First-principles data

Calculations on Cr2SiO4 in #132 (bands: r2scan) with constrained RPA (on r2SCAN's bands without spin) yield a partially screened Coulomb interaction U of the frontier d bands (cRPA) of 5.4 eV, an intra-atomic exchange parameter J_cRPA for the frontier d states of 0.49 eV, a cRPA U/W ratio of the frontier d bands of 1.36 and an interionic electron-transfer cost normalised to the hopping-induced spread of the orbitals of 2.07.